First-principles data

Formula & Symmetry & Case & Theory & Remark & Result \\
\hline
Cs$_2$Bi$_4$Se$_7$ & P2$_1$/m, #11 & - & r2SCAN+rVV10 & - & net moment 0.00 μB/atom \\
V6GeSi & Pm-3 & no spin & r²SCAN & - & bulk modulus 203 GPa \\
Zr$_3$Fe$_4$Ge$_4$ & Immm, #71 & - & r²SCAN & - & computed band gap 0.00 eV \\
Fe4Zn5 & I4/mmm & - & r²SCAN & - & shear modulus 50 GPa; Young's modulus 132 GPa \\
CuCdAlTe3 & Cm & - & r2SCAN+rVV10 & - & density 5.52 g/cm³; energy above competing phases 16 meV/atom; cohesive energy 3.21 eV/atom \\
Sc8Ni2Ru & C2/m & - & r²SCAN & - & volume 19.6 Å³/atom \\
ThGe$_2$ (thorium digermanide) & Cmmm, #65 & - & r²SCAN & - & volume 23.5 Å³/atom \\
CaCu5-type YNi$_5$ & - & - & r²SCAN & - & net moment 0.32 μB/atom \\
Cu$_2$SeBr & I$\bar{4}$2d, #122 & (102) slab & r2SCAN+rVV10 & - & work function 5.63 eV \\
ThGeO$_4$ (thorium germanate) & I4$_1$/amd, #141 & - & r²SCAN & - & shear modulus 56 GPa; Young's modulus 152 GPa \\
Y$_2$Se & Cmcm, #63 & - & r2SCAN+rVV10 & - & volume 27.6 Å³/atom \\
LiNi2Ga & I4/mmm & - & r²SCAN & - & volume 11.1 Å³/atom \\
Tb$_4$ZnSe$_3$ & I4/mmm, #139 & - & r²SCAN & - & volume 24.3 Å³/atom \\
Nb$_3$W$_2$Mo$_4$ & P$\bar{3}$m1, #164 & (0001) slab & RPBE & on (0001), C next to Mo, Nb and W, O to Mo and Nb & barrier to splitting adsorbed CO in RPBE 0.98 eV; transition-state energy for splitting CO in RPBE -0.90 eV; energy of CO's fragments side by side in RPBE -2.36 eV \\
Al$_2$SbAs & P$\bar{4}$m2, #115 & - & r2SCAN+rVV10 & - & volume 25.8 Å³/atom \\
Ti$_3$GeO$_8$ & P2/m, #10 & neutral vacancy on the O sublattice & r²SCAN & - & change of the net moment by a vacancy 0.00 μB \\